DFT results

## Ta(NMe2)5 adsorbed on fluorinated wurtzite ZnO(10-10), with 11.9 F per nm², adsorbed without dissociation, 0.50/nm²
HSE06-D3//r²SCAN+rVV10 results
remark: not checked against measurements; the gap nearly closes, so it's sensitive to the cell and method; the surface is metastable, as it has a lower form; a bond of the surface opens
adsorbate binding energy Eb (more negative = stronger binding): -2.05 eV

## Ta-O bond breaking by F⁻(aq) in Ta2O5 modeled as a TaO(OH)2-OTaO(OH)2 cluster, 1 supplementary explicit water, [etchant] 1 mol/L, the new group coordinating to the metal as the first step
PBE0-D3(BJ)/SMD//B3LYP-D4 results
remark: this method missed its lab check; the metal has fewer neighbors than in many solids, so may react far more easily than its film; the metal may hold too few waters; with so few waters the barrier may be far off; ωB97M-V's barriers on metals are below measured ones; forms with a further bridge, which can be much lower, were left out
Gibbs energy of activation at 25 °C taken as the largest increase from the reactants or any preceding minimum: 43.1 kJ mol⁻¹
log10 of the Eyring rate constant per bond (s⁻¹) at 25 °C and 1 M etchant: 5.2

## unsupported (101) nanosheet comprising 6 cationic layers of t-Hf0.5Zr0.5O2 (P42/nmc), indexed on a 3.6 × 3.6 × 5.2 Å cell, Hf and Zr in alternate planes, 1×2 cell, bare, doped with 1 Si for Hf per 90 Å² cell, dopants in the outermost cation layer at the face with the lower vacuum level before doping
r²SCAN on r²SCAN+rVV10 geometries results
remark: not checked against measurements
energy to dissolve Si, consuming low cristobalite and producing monoclinic HfO2: 0.486 eV per Si
vacuum-level step of the doped film minus that of the undoped film (each as the originally higher-level face minus the other): -0.33 eV

## Ge(100)-(2×1) with one OH and one H coadsorbed on each dimer in a non-alternating arrangement along the row, F atom (in ClF, which has no bond to the surface; bonded to Cl; accepting an H bond from O) of reacted ClF3 (split into ClF (with no bond to the surface) and 2 × F (on Ge)), areal coverage of 0.78 per square nanometer
r²SCAN+rVV10 results
remark: other products may be lower
bond distance R(F–Cl): 1.68 Å
H-to-acceptor distance in the hydrogen bond received from oxygen: 1.95 Å
height relative to the topmost heavy atom of the surface before adsorption: 1.8 Å

## amorphous In-Ga mixed oxide with a molar In-to-Ga ratio of 1:1, In atom (bonded to 6 O at 2.12 to 2.32 Å), melt-quench model no. 8, without defects
HSE06 on r²SCAN geometries results
remark: such values missed their lab check, which had only other elements; a learned potential made the glass
C_Q (e²qQ/h) of ¹¹⁵In: 200 MHz

## (111) surface of β-PbF2, reaction Pb* + TMEDA(g) → Pb(TMEDA)* (TMEDA = tetramethylethylenediamine) at a top Pb atom (originally bonded to 7 F), A = 1.35 nm² per surface cell
rev-vdW-DF2//r²SCAN+rVV10 results
remark: not checked against measurements
energy of reaction for ligand uptake: -0.97 eV

## TiC (titanium carbide) (space group Fm-3m, no. 225), germanium hopping between interstitial positions
optB86b-vdW on r²SCAN geometries results
remark: not checked against measurements
Em (3D): 3.83 eV
dissolution energy of Ge at the rate-limiting saddle point (reference: bulk germanium): 9.88 eV
energy of the true interstitial relative to the lowest-energy configuration, in which it occupies a host site: 1.79 eV
direct interstitial hopping barrier (no intermediate substitutional configuration): 2.04 eV

## Zn on Hf's site near the interface of amorphous HfO2 on amorphous InGaZnO4, 5.5 Å into the amorphous HfO2 from interface 2, at a site bonded to 7 O
HISS results
remark: one site in one model; involves a charge at which the stack's own anions bond to each other; the same calculation in HSE06 missed its lab check
effective correlation energy U for defect charge q = -1: -1.24 eV

## shorted MIM capacitor with a wurtzite Zn0.67Mg0.33O(0001) dielectric and W(110) electrodes, 8 cation planes thick, ordered alloy with zigzag chains of the rarer cation, bcc W strained to fit the film, single domain, at the interface that the polarization points toward
r²SCAN+rVV10 results
remark: not checked against measurements; the electrode is strained by up to 5.7%; an interface reacted; the film reconstructed here
density of atomic contacts across the interface between film-side O and electrode-side W: 3.7 per nm²
length of the shortest contact between oxygen in the film and tungsten in the electrode: 2.04 Å
average O(film)–W(electrode) contact distance: 2.07 Å
density of atomic contacts across the interface between film-side Zn and electrode-side W: 20.8 per nm²
length of the shortest contact between zinc in the film and tungsten in the electrode: 2.61 Å
average Zn(film)–W(electrode) contact distance: 2.88 Å

## hexagonal GaN, calcium–vacancy complex (Ca_Ga–Va_Ga), M_tot = 2 μ_B at q = +2, M_tot = 1 μ_B at q = +1
HISS results
remark: the same atoms are lower as another defect; this method missed its lab check
(2+/+) double donor level above the valence band: 0.89 eV
(2+/+) double donor level below the conduction band: 3.16 eV

## polar orthorhombic (Pca21) ZrO2 with Ca on 6.25% of the cation sites and W on 6.25% of the cation sites, 0 GPa, Zr28Ca2W2O64 quasirandom supercell, single configuration
HSE06 on r²SCAN+rVV10 geometries results
remark: not checked against measurements
calculated bandgap energy (counting any defect levels): 4.03 eV

## bixbyite In2O3 (space group Ia-3), Tc on In's site, charge +3, spin 1/2, on the In site with 6 O at a mean 2.19 Å, about C2 symmetry, nucleus: O with 4 In at 2.12 to 2.24 Å, 4.2 Å from the atom with the most spin, mean of 2 alike
HSE06 results
principal component of A(¹⁷O) with the smallest absolute value: -1.75 MHz
¹⁷O HFC principal value Aii (second largest in magnitude): -1.99 MHz
¹⁷O principal hyperfine coupling constant (largest in magnitude): -5.95 MHz
A_iso^core(¹⁷O): 0.95 MHz